DFT results

compound & space group & theory & heat of formation [eV per atom] \\
\hline
TlAgBiBr$_{6}$ & #163 & r²SCAN+rVV10 & -0.65 \\
BaCeAg2Br8 & P-1 & r²SCAN+rVV10 & -1.46 \\
SnBrCl & Pnma & r²SCAN+rVV10 & -1.04 \\
CaCo$_{2}$AsP & #107 & r2SCAN meta-GGA & -0.73 \\
SrAg$_{4}$In$_{6}$ & #187 & r2SCAN meta-GGA & -0.20 \\
NbV$_{5}$Mn$_{6}$ & #65 & r2SCAN meta-GGA & -0.16 \\
FrNa$_{2}$Be$_{6}$(BO$_{3}$)$_{5}$ & #5 & r2SCAN meta-GGA & -2.70 \\
ScCoGa2 & Cmcm & r2SCAN meta-GGA & -0.50 \\
Li$_{2}$PtH$_{4}$ & #139 & r2SCAN meta-GGA & -0.48 \\
Ag$_{2}$InSe$_{3}$ & #9 & r²SCAN+rVV10 & -0.30 \\
Sc$_{2}$PdPtSb$_{2}$ & #6 & r2SCAN meta-GGA & -1.22 \\
V$_{4}$WMo$_{4}$ & #139 & r2SCAN meta-GGA & -0.11 \\
MgNi$_{4}$Si$_{2}$ & #140 & r2SCAN meta-GGA & -0.44 \\
Ga & P-1 & r2SCAN meta-GGA & 0.09 \\
Ir$_{2}$NbAl & #123 & r2SCAN meta-GGA & -0.87 \\
Sr$_{2}$Pt$_{3}$Sn$_{4}$Ge & #115 & r2SCAN meta-GGA & -0.72 \\